When BiSbSeTe₂ (space group No. 6) is calculated with PBE (remark: doubtful: it includes the strain energy of another functional's geometry), the formation enthalpy is -0.21 eV/atom.
We ran PBE on the (112̄0) facet of RuCoAl₄ (space group No. 166) (4.0 Å thick layer) and found that its computed VBM–CBM gap is 0.00 eV.
We ran PBE on the (11-20) surface of Ga2AlP2Sb (space group P3m1) (6.1 Å film) and found that its IP is 5.10 eV.
When an atomically thin sheet of In₄TeS₃ is calculated with HSE06 (remark: doubtful), the IP is 6.07 eV.
When a neutral As vacancy (next to 1 Al and 3 B) in AlBAs2 (space group R3m) (28-atom cell, from the pure elements) is calculated with PET-OMat-S (machine-learned potential), the ΔEf is 3.70 eV.
We ran LDA on the (112̄0) facet of AgInS₂ (space group No. 156) (8.2 Å thick layer) and found that its electron affinity (EA) is 5.00 eV.
We ran PET-OMat-S (machine-learned potential) on ZnGePAs (space group No. 160) and found that its elastic stiffness c44 is 29.90 GPa.
We ran PBE0@PBE on an atomically thin sheet of MoSSe (space group No. 164) (3 monolayers) (remark: doubtful) and found that its IP is 5.88 eV.
We ran PBEsol on the (110) facet of MoC (space group No. 216) (9.9 Å thick layer) and found that its surface formation energy is 2.02 J/m².
When the (110) facet of B2 CsI (15.9 Å thick layer) is calculated with PBEsol, the surface formation energy is 0.13 J/m².
We ran HSE06 on the (010) facet of GaAl₂Sb₃ (space group No. 44) (6.5 Å thick layer) and found that its IP is 5.06 eV.
We ran PBEsol on the (101̄1) facet of hexagonal GeSb₂Te₄ (7.5 Å thick layer) and found that its DOS within ~0.2 eV of EF is 0.656 states/eV per atom.
We ran PBE+D3 on a Pb substitutional on Bi (site 2 of 4) in a sheet of Bi₄SSe₅ (substituted fraction x = 1/8) (remark: doubtful) and found that its E_vac − EF is 5.77 eV.
We ran PBE on GeSi₃ (space group No. 148) and found that its computed VBM–CBM gap is 0.00 eV.
We ran PW91 on the (111) facet of AuCu3-type LaTl₃ (8.3 Å thick layer) and found that its DOS within ~0.2 eV of EF is 0.945 states/eV per atom.
When an atomically thin sheet of Al₆Te₃Se₂S is calculated with r2SCAN, the mean 2D Young's modulus is 69.67 N/m.
In experiments on VPO5 (phase not stated), the formation enthalpy is -1658.5 kJ/mol (298 K). We ran PBEsol on VPO₅ (space group No. 12) and found that its formation enthalpy is -2.32 eV/atom.
When the (112̄0) facet of MgHgSe₂ (space group No. 156) (8.5 Å thick layer) is calculated with HSE06@PBE, the IP is 6.33 eV.
We ran r2SCAN on a neutral C vacancy in Ge₇C (space group No. 156) (32 atoms/cell) and found that its DOS within ~0.4 eV of EF is 0.149 states/eV per atom.
We ran PBE0@PBE on a (110) film of InN (about 11 Å thick) and found that its IP is 6.24 eV.
We ran LDA on a neutral Ti vacancy (site 2 of 4) in Ti₈Si₇Ge (space group No. 10) (32-atom cell, chemical potentials of the pure elements) (remark: doubtful: it includes the strain energy of another functional's geometry) and found that its ΔEf is 1.91 eV.
When WS2 (P63/mmc) is measured, the formation enthalpy is -62 kcal/mol (298 K). When 3R-WS₂ is calculated with r2SCAN (remark: doubtful: it includes the strain energy of another functional's geometry), the formation enthalpy is -0.93 eV/atom.
When a neutral Zr vacancy in HfZrO₄ (space group No. 65) (24 atoms/cell) is calculated with PBE, the maximum local spin moment is 0.668 μB.
When a Zn substitutional on In in a sheet of InGa₃Se₄ (substituted fraction x = 1/4) is calculated with r2SCAN (remark: doubtful), the IP is 5.72 eV.
Experimentally, bulk SnS2 (CdI2 type (C6), P-3m1) has a smallest direct gap of 2.88 eV (direct transition, optical absorption). We ran PBEsol+D3 on an atomically thin sheet of 4H-SnS₂ (3 monolayers) and found that its computed minimum direct band gap is 1.574 eV.
When GeBi2Te4 (R-3m) is measured, the band gap is 0.18 eV. We ran rev-vdW-DF2 on GeBi₂Te₄ (space group No. 166) and found that its computed VBM–CBM gap is 0.50 eV.
We ran HSE03 on an atomically thin sheet of NiBr₂ (space group No. 166) (thickness 1 layer) (remark: doubtful: the run may have ended in a false, metastable or unconverged electronic or spin state) and found that its IP is 7.12 eV.
When ZnHgCd₂Te₄ (space group No. 5) is calculated with PBE, the computed VBM–CBM gap is 0.45 eV.
When Pt2CuAl (space group P4/mmm) is calculated with PBE, the DOS within ~0.4 eV of EF is 0.223 states/eV per atom.
We ran r2SCAN on the (100) surface of Ni3AuIn2 (space group I4mm) (7.8 Å film) and found that its E_vac − EF is 4.50 eV.
We ran rSCAN on an atomically thin sheet of Ge₂P₂Te (space group No. 164) (thickness 1 layer) and found that its computed VBM–CBM gap is 0.00 eV.
When Ba₆N₂BiSb (space group No. 187) is calculated with PET-OMAD-S (machine-learned potential), the cell volume per atom is 32.7 Å3/atom.